Computed values

crystal, symmetry, system, theory, "four-phonon scattering rate of heat-carrying phonons normalized to their total rate at 300 K (Boltzmann equation, r2SCAN functional) [%]", "mean free path above which phonons carry half of the heat at 300 K (Boltzmann transport, r²SCAN) [nm]", relative increase in r²SCAN κ_lat at T = 300 K on removing phonon-isotope scattering [%]
half-Heusler TiNiGe, F-43m, temperature: 300, r²SCAN, 4, 50.6, 15.3